First-principles data

At the LAK ΔSCF on r2SCAN geometries level, an O atom (neighbours In at 2.04 Å (which has 5 O), In at 2.12 Å (6 O), In at 2.23 Å (6 O), Zn at 2.25 Å (5 O); 3.05 Å from the defect) at an O vacancy (charge +2; the missing O was bonded to 2 In, 1 Ga and 1 Zn; nearest metals In at 2.3 Å, Zn at 2.5 Å, Ga at 2.8 Å, In at 2.8 Å and Ga at 3.0 Å) in amorphous In-Ga-Zn-O (In:Ga:Zn = 1:1:2) (remark: not checked against measurements; a learned potential made the glass; without the cell's charged background, about 0.2 eV higher per unit of positive charge) shows an O 1s binding energy relative to the average for oxygen in the defect-free film of -0.23 eV.
At the LAK ΔSCF on r2SCAN geometries level, an O atom (neighbours Ga at 1.84 Å (which has 4 O), Zn at 2.03 Å (4 O), Zn at 2.09 Å (4 O), Zn at 2.17 Å (3 O); 2.99 Å from the defect) at an O vacancy holding one H (charge +1; as H on metal; the missing O was bonded to 1 Ga and 2 Zn; nearest metals Zn at 1.7 Å, Zn at 1.8 Å, Ga at 2.9 Å, Zn at 3.0 Å and Zn at 3.5 Å) in amorphous gallium zinc oxide with an atomic Ga:Zn ratio of 1:5 (remark: not checked against measurements; a learned potential made the glass; without the cell's charged background, about 0.2 eV higher per unit of positive charge) shows an O 1s binding energy relative to the average for oxygen in the defect-free film of 0.02 eV.
According to PBEsol ΔSCF on r2SCAN+rVV10 geometries, an O atom (in Cl2OS; bonded to S, and to Si of the surface) of reacted SOCl2 (turned into CH3Cl2OS (with CH3 from the slab, on Si)) on α-cristobalite SiO2(101) surface with 2.4 OSi(CH3)3 and 2.4 OH groups per nm² (adsorbed at a surface density of 0.61 × 10¹⁴ per cm²) (remark: not checked against measurements; one of several forms of this termination; other products may be lower) has an O 1s core-level shift (CLS) from the line of O bound to S in gas-phase SOCl2 of -2.59 eV.
At the r2SCAN ΔSCF on HSE06 geometries level, an O atom (bonded to 1 H at 0.99 Å and 2 Al at 1.79 to 1.86 Å; bonded to the added H; 0.4 Å into the amorphous In3GaZn2O8 from the interface) at C on O's site with added H (charge +7; 0.6 Å into the amorphous In3GaZn2O8 from the interface) in a stack of amorphous Al2O3/amorphous In3GaZn2O8 heterostructure (remark: atoms' shifts narrowly missed their lab check; one small model of the interface; includes a wider rearrangement of the stack; an unsure alignment; atoms move off their sites) shows a core-level shift (CLS) of O 1s from its mean binding energy inside the pristine (defect-free) amorphous In3GaZn2O8 of 3.06 eV.
At the HSE06 ΔSCF level, an O atom (bonded to 2 Si at 1.62 to 1.64 Å with an angle of 140°; 2.6 Å from the defect's centre; 5.1 Å into the amorphous SiO2 from the other interface) at an O vacancy (charge 0; 5.6 Å into the amorphous SiO2 from the interface) in a stack of SiO2/Si(111) stack (remark: atoms' shifts narrowly missed their lab check; one small model of the interface) shows a core-level shift (CLS) of O 1s from its mean binding energy inside the pristine (defect-free) amorphous SiO2 of -0.56 eV.
According to PBEsol ΔSCF on r2SCAN+rVV10 geometries, a surface O atom (bonded to 2 Al, and to Hf of the adsorbate; accepting an H bond from O; level with the adsorbate-free surface's top heavy atom) beside the adsorbed product of the step O-H* + HfI4 → O-HfI3* + HI on hydroxylated α-Al2O3(0001) surface with 15.3 bridging OH groups per nm² (adsorbed at a surface density of 0.73 × 10¹⁴ per cm²) (remark: its lab check passed, but had no case like this; the product may have lower forms) has an E_B(O 1s) − E_B(substrate O 1s) of -0.07 eV.
At the HSE06 ΔSCF on r2SCAN geometries level, the (Hf_{Ge}–Si_{Ge}) defect complex in quartz-type GeO2 (charge 0, atom: O with 1 Si at 1.61 Å and 1 Hf at 1.94 Å, 1.6 Å from the defect) (remark: such values missed their lab check) shows a change in oxygen 1s binding energy from its perfect-crystal value of -0.66 eV.
According to PBEsol ΔSCF on r2SCAN geometries, an O atom (bonded to 2 Zr at 2.02 to 2.20 Å and 1 W at 2.09 Å; 2.4 Å from the defect's centre; 1.8 Å into the orthorhombic Hf0.5Zr0.5O2 from the electrode's outer plane that the polarization points towards) at F on O's site (2.4 Å into the orthorhombic Hf0.5Zr0.5O2 from the electrode's outer plane that the polarization points towards) in a stack of orthorhombic Hf0.5Zr0.5O2 capacitor with W(001) electrodes and 6.0 excess oxygen atoms per nm² (remark: atoms' shifts narrowly missed their lab check; one small model of the interface; the stack has a lower, rebuilt form) has an O 1s CLS vs. the same atom with the defect absent of 0.25 eV, a ΔE_B^initial(O 1s) vs. the same atom without the defect of 0.25 eV and a final-state component of the O 1s CLS vs. the same atom in the defect-free cell of 0.00 eV.
At the RPBE ΔSCF on r2SCAN+rVV10 geometries level, an O atom (bonded to C and Si; one of 2 alike) of intact adsorbed Si(OEt)4 on clean C54-TiSi2(001) (adsorbed at a surface density of 0.64 × 10¹⁴ per cm²) (remark: not checked against measurements; the thin slab distorts; the surface is metastable, as it has a lower form) shows a core-level O 1s binding-energy shift (relative to O bonded to C and Si in gaseous Si(OEt)4, after adding the adsorbate-free surface's work function) of -1.80 eV.
At the r2SCAN ΔSCF on r2SCAN+rVV10 geometries level, an O atom (in C12H10Co2O6; bonded to C, and to Hf of the surface; O-C 1.25 Å, O-surface Hf 2.14 Å) of reacted dicobalt hexacarbonyl tert-butylacetylene (rearranged) on clean (-111) face of HfO2 in the monoclinic phase (adsorbed at a surface density of 0.76 × 10¹⁴ per cm²) (remark: not checked against measurements; other products may be lower; less sure, as electrons probably drifted into a level that the hole pulls down) shows a core-level O 1s binding-energy shift (relative to O bonded to C in gaseous CCTBA) of -2.37 eV and a final-state (screening) part of the O 1s shift (relative to O bonded to C in gaseous CCTBA) of -1.42 eV.
At the PBEsol ΔSCF on r2SCAN geometries level, the (Sr_{Zr}–H_{i}) defect complex in monoclinic ZrO2 (charge -1, atom: O with 1 H at 0.98 Å, 2 Zr at 2.18 Å, 1 Sr at 2.45 Å and 1 O at 2.55 Å, 1.0 Å from the defect) (remark: such values missed their lab check) shows an O 1s binding energy shift with respect to the corresponding site in the pristine bulk of 1.35 eV and an O 1s core-level binding energy shift relative to the average over O sites in the perfect crystal of 1.12 eV.
According to HSE06 ΔSCF on r2SCAN geometries, an O atom (neighbours In at 2.02 Å (which has 5 O), In at 2.11 Å (6 O), In at 2.12 Å (6 O); 2.58 Å from the defect) at interstitial H (charge -1; as H on metal; nearest metals In at 1.8 Å, In at 2.1 Å, In at 2.4 Å, Zn at 3.0 Å and Zn at 3.1 Å) in amorphous indium zinc oxide with an atomic In:Zn ratio of 2:1 (remark: not checked against measurements; a learned potential made the glass; usually not the lowest form at this charge; without the cell's charged background, about 0.2 eV higher per unit of positive charge) has an O 1s binding energy relative to the average for oxygen in the defect-free film of -1.11 eV.
According to r2SCAN ΔSCF, the (Y_{Hf}–V_{O}) defect complex in HfZrO4 (Pc) (polar orthorhombic phase, Hf and Zr in alternate (001) planes, charge -1, on the O site with 2 Hf at 2.12 to 2.24 Å and 2 Zr at 2.15 to 2.26 Å, atom: O with 1 Zr at 2.05 Å, 1 Hf at 2.07 Å and 1 Y at 2.17 Å, 2.2 Å from the defect) (remark: such values missed their lab check) has an O 1s binding energy shift with respect to the corresponding site in the pristine bulk of -0.44 eV, an O 1s core-level binding energy shift relative to the average over O sites in the perfect crystal of -0.66 eV, an initial-state term of ΔE_B(O 1s) (defective minus perfect crystal, same site) of -0.46 eV and a ΔE_B(O 1s) due to final-state effects (vs. the same site in the pristine host) of 0.02 eV.
At the r2SCAN ΔSCF level, an O atom (neighbours In at 2.08 Å (which has 4 O), In at 2.23 Å (5 O), In at 2.24 Å (6 O); 3.19 Å from the defect) at interstitial H (charge -1; as H on metal; nearest metals In at 1.8 Å, In at 2.0 Å, In at 2.1 Å, Ga at 3.2 Å and In at 3.5 Å) in amorphous indium gallium oxide with an atomic In:Ga ratio of 2:1 (remark: not checked against measurements; a learned potential made the glass; usually not the lowest form at this charge; without the cell's charged background, about 0.2 eV higher per unit of positive charge) shows an O 1s binding energy relative to the average for oxygen in the defect-free film of -0.09 eV.
At the HSE06 ΔSCF on r2SCAN geometries level, an O atom (neighbours In at 2.09 Å (which has 5 O), In at 2.10 Å (5 O), In at 2.13 Å (5 O), In at 2.26 Å (5 O); 2.72 Å from the defect) at an O vacancy (charge 0; the missing O was bonded to 3 In and 2 Zn; nearest metals In at 1.5 Å, In at 2.3 Å, In at 2.4 Å, Zn at 2.4 Å and Zn at 2.5 Å) in amorphous In-Ga-Zn-O (In:Ga:Zn = 4:1:1) (remark: not checked against measurements; a learned potential made the glass) shows an O 1s binding energy relative to the average for oxygen in the defect-free film of 0.58 eV.
According to HSE06 ΔSCF on r2SCAN geometries, the O atom (of those within 4 Å) whose 1s level changes most at an O vacancy holding two H (charge 0) in amorphous In-Zn oxide (In:Zn = 1:1) (remark: not checked against measurements; a learned potential made the glass; some sites aren't minima in HSE06; some sites include a lasting rearrangement of the glass) has an O 1s ⟨ΔE_b⟩ over 7 sites (zero at the mean O binding energy of the film without defects) of 0.01 eV, an O 1s core-level binding energy shift relative to the O average in the defect-free film (minimum over 7 sites) of -0.18 eV, an O 1s binding energy minus its mean over O atoms in the defect-free film, highest of 7 sites of 0.44 eV and an O 1s ΔBE spread (1σ over 7 sites) of 0.21 eV.
At the LAK ΔSCF on r2SCAN geometries level, an O atom (of a hydroxyl; neighbours Zn at 1.97 Å (which has 4 O), In at 2.17 Å (6 O), In at 2.60 Å (6 O); H at 0.975 Å; 0.98 Å from the defect) at interstitial H (charge -1; as a hydroxyl; nearest metals Zn at 2.4 Å, In at 2.6 Å, Ga at 2.6 Å, In at 2.7 Å and In at 2.9 Å) in amorphous In-Ga-Zn-O (In:Ga:Zn = 3:1:1) (remark: a learned potential made the glass; metals trap two of the electrons, and in HSE06 such forms are almost never as stable as charge +1; includes a lasting rearrangement of the glass; without the cell's charged background, about 0.2 eV higher per unit of positive charge) shows an O 1s binding energy relative to the average for oxygen in the defect-free film of 1.36 eV.
According to LAK ΔSCF on r2SCAN geometries, an O atom (neighbours Zn at 1.96 Å (which has 4 O), Zn at 1.99 Å (4 O), In at 2.17 Å (6 O), In at 2.21 Å (5 O); 2.61 Å from the defect) at interstitial H (charge -1; as H on metal; nearest metals Zn at 1.8 Å, In at 2.0 Å, Zn at 2.8 Å, Zn at 3.0 Å and In at 3.0 Å) in amorphous In-Zn oxide (In:Zn = 1:2) (remark: not checked against measurements; a learned potential made the glass; usually not the lowest form at this charge; without the cell's charged background, about 0.2 eV higher per unit of positive charge) has an O 1s binding energy relative to the average for oxygen in the defect-free film of -0.58 eV.
At the PBEsol ΔSCF on HSE06 geometries level, an O atom (bonded to 1 Ga at 1.83 Å and 2 Zn at 1.91 to 1.97 Å; 4.8 Å from the defect's centre; 1.4 Å into the amorphous InGaZnO4 from the interface) at an O vacancy (charge 0; 2.4 Å into the amorphous InGaZnO4 from the interface) in a stack of amorphous HfO2 on amorphous InGaZnO4 (remark: atoms' shifts narrowly missed their lab check; one small model of the interface; includes a wider rearrangement of the stack; atoms move off their sites; not converged with the cell's size) shows an O 1s CLS vs. the same atom with the defect absent of -0.14 eV and a ΔE_B^initial(O 1s) vs. the same atom without the defect of -0.10 eV.
According to r2SCAN ΔSCF, an added O atom (bonded to 4 Ti at 1.98 to 2.27 Å; 0.3 Å into the electrode from the electrode's outer plane) at interstitial O (0.3 Å into the electrode from the electrode's outer plane) in a stack of MIM structure with a monoclinic HfO2(010) dielectric, TiN(001) electrodes and 7.5 × 10¹⁴ cm⁻² of excess O (remark: atoms' shifts narrowly missed their lab check; one small model of the interface; includes a wider rearrangement of the stack; atoms move off their sites; the shift's zero is unsure by a few tenths of an eV; includes this model's interface dipole) has a ΔBE(O 1s) vs. the defect-free m-HfO2(010) mean at 3–5.5 Å from the metal of -0.27 eV.
At the r2SCAN ΔSCF level, an O atom (neighbours Ga at 1.87 Å (which has 5 O), In at 2.17 Å (5 O), In at 2.21 Å (6 O), In at 2.30 Å (5 O); 2.55 Å from the defect) at an O vacancy holding two H (charge 0; as two H on metals; the missing O was bonded to 3 In and 1 Ga; nearest metals In at 2.1 Å, Ga at 2.2 Å, In at 2.3 Å, In at 2.4 Å and In at 3.3 Å) in amorphous indium gallium oxide with an atomic In:Ga ratio of 3:1 (remark: not checked against measurements; a learned potential made the glass) shows an O 1s binding energy relative to the average for oxygen in the defect-free film of -0.13 eV.
According to r2SCAN ΔSCF on r2SCAN+rVV10 geometries, an O atom (bonded to H and C, and to Ga of the surface; donating an H bond to O) of intact adsorbed MeOH on bare β-Ga2O3(010) (coverage 0.73 per nm²) (remark: not checked against measurements; the surface is metastable, as it has a lower form) has an O 1s CLS (ref. O bonded to H and C in MeOH gas) of -0.10 eV, an initial-state part of the O 1s shift (relative to O bonded to H and C in gaseous MeOH) of 2.17 eV and a final-state (screening) part of the O 1s shift (relative to O bonded to H and C in gaseous MeOH) of -2.27 eV.
At the PBEsol ΔSCF on HSE06 geometries level, an O atom (bonded to 1 H at 1.00 Å and 2 Ge at 1.85 to 1.93 Å; bonded to the added H; 1.7 Å into the amorphous GeO2 from the interface) at interstitial H (charge +1; 1.7 Å into the amorphous GeO2 from the interface) in a stack of GeO2 on Ge(001) (remark: atoms' shifts narrowly missed their lab check; one small model of the interface) shows an O 1s CLS vs. the same atom with the defect absent of 2.43 eV, a ΔE_B^initial(O 1s) vs. the same atom without the defect of 2.13 eV and a final-state component of the O 1s CLS vs. the same atom in the defect-free cell of 0.30 eV.
At the HSE06 ΔSCF on r2SCAN geometries level, an O atom (neighbours Ga at 1.81 Å (which has 4 O), Ga at 1.87 Å (4 O), Ga at 1.99 Å (5 O); 3.29 Å from the defect) at an O vacancy holding one H (charge +1; as H on metal; the missing O was bonded to 2 In and 1 Ga; nearest metals In at 1.9 Å, In at 2.1 Å, Ga at 2.7 Å, Ga at 3.1 Å and Ga at 3.4 Å) in amorphous In-Ga-Zn-O (In:Ga:Zn = 3:2:1) (remark: not checked against measurements; a learned potential made the glass; without the cell's charged background, about 0.2 eV higher per unit of positive charge) shows an O 1s binding energy relative to the average for oxygen in the defect-free film of 0.43 eV.
At the LAK ΔSCF on r2SCAN geometries level, an added O atom (bonded to 3 W at 2.11 to 2.26 Å and 2 Hf at 2.41 to 2.43 Å; 1.4 Å outside the electrode's outer plane) at interstitial O (1.4 Å outside the electrode's outer plane) in a stack of amorphous HfO2 sandwiched between W(110) electrodes with 6.2 additional O atoms/nm² (remark: atoms' shifts narrowly missed their lab check; one small model of the interface; the stack has a lower, rebuilt form; the shift's zero is unsure by a few tenths of an eV) shows an O 1s binding energy shift with respect to the average in defect-free amorphous HfO2 at 3–5.5 Å from the metal of -0.10 eV.
At the r2SCAN ΔSCF level, an O atom (neighbours Ga at 1.84 Å (which has 4 O), In at 2.03 Å (6 O), In at 2.08 Å (5 O); 2.5 Å from the defect) at interstitial H (charge -1; as H on metal; nearest metals In at 1.8 Å, In at 2.2 Å, In at 2.5 Å, Ga at 3.0 Å and Ga at 3.2 Å) in amorphous indium gallium oxide with an atomic In:Ga ratio of 1:1 (remark: not checked against measurements; a learned potential made the glass; usually not the lowest form at this charge; without the cell's charged background, about 0.2 eV higher per unit of positive charge) shows an O 1s binding energy relative to the average for oxygen in the defect-free film of 0.10 eV.
At the r2SCAN ΔSCF level, an O atom (neighbours Ga at 1.83 Å (which has 4 O), Ga at 1.95 Å (5 O), Zn at 2.14 Å (4 O), Zn at 2.37 Å (5 O); 2.97 Å from the defect) at an O vacancy (charge +2; the missing O was bonded to 2 Ga and 1 Zn; nearest metals Zn at 2.8 Å, Ga at 2.9 Å, Ga at 3.0 Å, Zn at 3.0 Å and Ga at 3.3 Å) in amorphous Ga-Zn oxide (Ga:Zn = 1:2) (remark: not checked against measurements; a learned potential made the glass; includes a lasting rearrangement of the glass; without the cell's charged background, about 0.2 eV higher per unit of positive charge) shows an O 1s binding energy relative to the average for oxygen in the defect-free film of 0.33 eV.
At the HSE06 ΔSCF on r2SCAN geometries level, an O atom (neighbours Ga at 1.87 Å (which has 5 O), Ga at 1.95 Å (6 O), Ga at 1.98 Å (5 O), Ga at 2.34 Å (4 O); 3.74 Å from the defect) at an O vacancy (charge 0; the missing O was bonded to 3 Ga; nearest metals Ga at 1.5 Å, Ga at 1.6 Å, Ga at 2.2 Å, Ga at 3.1 Å and Zn at 3.5 Å) in amorphous gallium zinc oxide with an atomic Ga:Zn ratio of 5:1 (remark: not checked against measurements; a learned potential made the glass) shows an O 1s binding energy relative to the average for oxygen in the defect-free film of -0.20 eV.
According to r2SCAN ΔSCF on r2SCAN+rVV10 geometries, an O atom (bonded to Ti of the surface) of adsorbed atomic O on NH-terminated TiN(111) (1 ML of NH on the sites of the next N layer) (adsorbed at a surface density of 1.08 × 10¹⁴ per cm²) (remark: not checked against measurements; an idealized termination; a bond of the surface opens) has a shift in O 1s core ionisation energy (binding energy plus adsorbate-free surface work function) relative to oxygen attached to 2 H in H2O gas of -8.40 eV, an initial-state O 1s binding energy shift (vs. O bound to 2 H in gaseous H2O, work function of the adsorbate-free surface added) of -3.34 eV and a final-state (FS) term of the O 1s CLS (ref. O bound to 2 H in H2O gas, adsorbate-free surface WF added) of -5.06 eV.
At the PBEsol ΔSCF on r2SCAN geometries level, Al on Y's site next to a vacancy of O in cubic Y2O3 (Ia-3) (charge -2, on the Y site with 6 O at 2.25 to 2.33 Å, atom: O with 1 Al at 1.83 Å and 3 Y at 2.28 to 2.39 Å, 1.8 Å from the defect) (remark: such values missed their lab check) shows a change in oxygen 1s binding energy from its perfect-crystal value of -0.30 eV.
At the LAK ΔSCF on r2SCAN geometries level, an O atom (neighbours In at 2.10 Å (which has 5 O), In at 2.11 Å (5 O), In at 2.14 Å (5 O); 1.68 Å from the defect) at an O vacancy (charge +2; the missing O was bonded to 3 In and 1 Zn; nearest metals In at 2.2 Å, In at 2.3 Å, Zn at 2.7 Å, In at 2.7 Å and In at 3.4 Å) in amorphous In-Zn oxide (In:Zn = 5:1) (remark: not checked against measurements; a learned potential made the glass; without the cell's charged background, about 0.2 eV higher per unit of positive charge) shows an O 1s binding energy relative to the average for oxygen in the defect-free film of 0.25 eV.
At the PBEsol ΔSCF on r2SCAN+rVV10 geometries level, an O atom (bonded to Mo, and to La of the surface; one of 2 alike) of intact adsorbed MoO2Cl2 on La2O3(0001) (hexagonal phase, clean surface) (adsorbed at a surface density of 0.83 × 10¹⁴ per cm²) (remark: its lab check passed, but had no case like this; the substrate's O line converged slowly; a little less sure, as it converged slowly) shows an E_B(O 1s) − E_B(substrate O 1s) of 2.07 eV.